When O on N's site next to P on Si's site in β-Si3N4 (P63/m) (charge +1, spin 1/2, on the N site with 3 Si at a mean 1.73 Å, about Cs symmetry, nucleus: N with 1 P at 1.65 Å and 2 Si at 1.78 Å, 1.65 Å from the atom with the most spin) is calculated with PBEsol on HSE06 geometries (remark: this charge is never the stable one), the isotropic ¹⁴N hyperfine coupling a is 6.08 MHz, the axial ¹⁴N hyperfine coupling b (A∥ = a + 2b) is 7.36 MHz, the quadrupole coupling eQVzz/h of ¹⁴N is -2.17 MHz and the net spin on the atom (in its Voronoi cell) is 0.132 electrons.